Calculated properties

formula; system; method; remark; result
gas-phase DI channel e⁻ + AsOBr → 2e⁻ + AsBr⁺ + O; -; ωB97M-V//ωB97X-D3(BJ); not checked against measurements; thermochemical reaction threshold ΔE(0 K) 13.74 eV
dangling bond on a Si atom back-bonded to three O atoms near the interface between nitrided SiO₂ and Si(110); 6.1 Å into the amorphous SiO2 from interface 1, Fermi level at the VBM of Si, against H2 molecules; HSE06; "one site in one model; a lower electronic state wasn't relaxed; a little of the charge lies in the stack's own bands; has a partly filled orbital; not checked against measurements"; defect formation energy from the H-passivated site, charge state -1 4.01 eV